First-principles data

We ran r2SCAN meta-GGA on H at an interstitial site of the Σ5 (310)[001] symmetrical tilt boundary in CsCl-structured RhAl (most stable interstitial site, one solute atom per 0.84 nm²) (remark: not checked against measurements) and found that its segregation energy relative to an interstitial site in bulk RhAl (negative = favourable) is -1.47 eV.
We ran RPBE on H interstitial at the coincidence-site-lattice interface between RhAl(110) and O-terminated α-SiO2(0001) (quartz) (one solute atom per 1.25 nm², matched at 10:6 surface cells, rotated by 0°, SiO2 strained by 0.9% and -1.1%) (remark: not checked against measurements; an idealized interface, with no sites tried inside the SiO2; the partner has distorted) and found that its most negative segregation energy from an interstitial site in bulk RhAl (negative if segregation is favoured) is -1.82 eV.